First-principles data

Within HSE06, Nb₂Cu [P6₃/mmc] is found to have a calculated band gap of 0.00 eV.
YSc₂Al₂N₅ [C2/m] (biaxially strained by +1% in the (001) plane) was studied in PBEsol, where its calculated band gap equals 0.67 eV.
In₄N₂AsSb [P-4m2] was studied in LDA, where its calculated band gap equals 0.00 eV.
FeNi [Pmma] was studied in PBEsol+DMFT, where its calculated band gap equals 0.00 eV.
SiSe₂ [P2₁/c] (uniaxial strain ∥ [010]: -3%, transverse dimensions constant) was studied in PBE0-1/3, where its calculated band gap equals 4.37 eV. Measurements on unstrained SiSe2 (phase not stated) find a band gap of 2.4 eV.
Within optB88-vdW, MgZrCo₂ [Fm-3m] (biaxially strained by +1.5% in the (110) plane) is found to have a calculated band gap of 0.00 eV.
MnFe₂MgN [P4/mmm] was studied in sX-LDA, where its calculated band gap equals 0.00 eV.
Cu3AsS3Se [Amm2] was studied in HSE06 (remark: doubtful), where its calculated band gap equals 0.45 eV.